First-principles data

Formula; System; Method; Remark; Result
clean W(110); "reaction MoO2(acac)2 → C10H13MoO6* + H* (by C-H scission; MoO2(acac)2 = bis(acetylacetonato)dioxomolybdenum), 1.48 nm² periodic slab, gas held at 10 Pa"; transition-state theory on rev-vdW-DF2//r²SCAN+rVV10; "this method missed its lab check on sticking probabilities; other bonds change too"; "log10(k_−1/s⁻¹) for the reverse step at 250 °C 4.3; log10 of the reaction probability per impingement at T = 250 °C 0.0"
amorphous Al2O3 with 7.2 OH per nm²; "reaction O-H* + Hf(NMe2)4 → O-Hf(NMe2)3* + HNMe2 (Hf(NMe2)4 = tetrakis(dimethylamido)hafnium) at a full inhibitor layer of acetic acid (bound by AcOH + OH* → C2H3O2* + H2O; 5.4 per nm²), 1.11 nm² cell, gas at 10 Pa"; transition-state theory on r²SCAN+rVV10; "not checked against measurements; a surface atom is drawn up, over an unknown barrier; one patch of a glass that a learned potential made; the reference layer relaxed to a lower form; the slab has a lower form; with estimated vibrations"; log10(k_−1/s⁻¹) for the reverse step at 250 °C 6.6
pristine TiN(100); "reaction Ru(chd)(CO)3 → Ru(chd)(CO)2* + CO* (Ru(chd)(CO)3 = tricarbonyl(1,3-cyclohexadiene)ruthenium) at a full inhibitor layer of pyridine (bound by pyridine → C5H4N* + ½ H2; 4.5 per nm²), 1.78 nm² periodic slab, gas held at 10 Pa"; transition-state theory on r²SCAN+rVV10; "not checked against measurements; a higher saddle may lie on the way; from a constrained structure, not a true saddle; with estimated vibrations"; log10(k_−1/s⁻¹) for the reverse step at 250 °C 6.4
bare Mo(110); "reaction C4H9S* → C4H9* + S* at a full inhibitor layer of butanethiol (bound by BuSH → C4H9S* + ½ H2; 5.9 per nm²), 1.54 nm² cell"; transition-state theory on r²SCAN+rVV10; "this method missed its lab check on layers' densities and losses; a structure isn't fully relaxed; the products may lie far above their lowest places"; log10(k_−1/s⁻¹) for the reverse step at 250 °C 5.1
clean Ru(0001); "reaction RuO4 → RuO3* + O* at a full inhibitor layer of (dimethylamino)trimethylsilane (bound by SiMe3(NMe2) → SiC5H14N* + ½ H2; 1.9 per nm²), 1.57 nm² periodic slab, gas held at 10 Pa"; transition-state theory on r²SCAN+rVV10; "not checked against measurements; from a constrained structure, not a true saddle; the inhibitors move aside, over an unknown barrier; with estimated vibrations"; "log10(k_−1/s⁻¹) for the reverse step at 250 °C 10.8; log10 of the reaction probability per impingement at T = 250 °C 0.0"
amorphous HfO2 film surface with an areal OH density of 6.7/nm²; "reaction O-H* + HfCp(NMe2)3 → O-Hf(C5H5)(NMe2)2* + HNMe2 (HfCp(NMe2)3 = (cyclopentadienyl)tris(dimethylamido)hafnium) at a full inhibitor layer of acetic acid (bound by AcOH + OH* → C2H3O2* + H2O; 6.7 per nm²), less one molecule per cell,, 1.19 nm² periodic slab, gas held at 10 Pa"; transition-state theory on rev-vdW-DF2//r²SCAN+rVV10; "not checked against measurements; a surface atom is drawn up, over an unknown barrier; from a constrained structure, not a true saddle; one patch of a glass that a learned potential made; other bonds change too; the top may be a constrained point on the way into the layer; with estimated vibrations"; log10(k_−1/s⁻¹) for the reverse step at 250 °C -8.7
amorphous SiO2 with 4.1 OH per nm²; "reaction O-H* + Hf(MeCp)2Me(OMe) → O-Hf(MeCp)2Me* + MeOH (Hf(MeCp)2Me(OMe) = methoxo(methyl)bis(methylcyclopentadienyl)hafnium) at a full inhibitor layer of (dimethylamino)trimethylsilane (bound by SiMe3(NMe2) + H* → SiC3H9* + C2H7N; 2.8 per nm²), 1.45 nm² cell, gas at 10 Pa"; transition-state theory on ωB97M-V//r²SCAN+rVV10; "not checked against measurements; a higher saddle may lie on the way; a spectator ligand has slipped on or left its metal; one patch of a glass that a learned potential made; the slab has a lower form; with estimated vibrations"; log10(k_−1/s⁻¹) for the reverse step at 250 °C 11.8
clean Cu(111); "reaction RuO4 → RuO3* + O* at a full inhibitor layer of aniline (bound by aniline → C6H6N* + ½ H2; 5.4 per nm²), less one molecule per cell,, 1.48 nm² periodic slab, gas held at 10 Pa"; transition-state theory on optB88-vdW//r²SCAN+rVV10; "not checked against measurements; from a constrained structure, not a true saddle; the rate leaves out the wait in a deeper state, so may be far too fast; the top may be a constrained point on the way into the layer; with estimated vibrations"; "log10(k_−1/s⁻¹) for the reverse step at 250 °C -6.2; log10 of the reaction probability per impingement at T = 250 °C -8.6"